Calculated properties

* amorphous HfO2 with 6.7 OH per nm², O atom (in C4H10O3P; bonded to P; accepting 2 H bonds from O) of reacted BuPO3H2 (split into C4H10O3P (on Hf) and H (on O)), coverage 0.42 per nm²: r2SCAN ΔSCF on r2SCAN+rVV10 geometries (remark: its lab check passed, but had no case like this; one small patch, and a learned potential made the glass; other products may be lower) core-level O 1s binding energy (from the vacuum level of the adsorbate-free surface, calibrated to one measured line) 535.45 eV, core-level O 1s binding-energy shift (relative to the substrate's own line) 1.10 eV, initial-state part of the O 1s shift (relative to the substrate's own line) 0.02 eV, final-state (screening) part of the O 1s shift (relative to the substrate's own line) 1.08 eV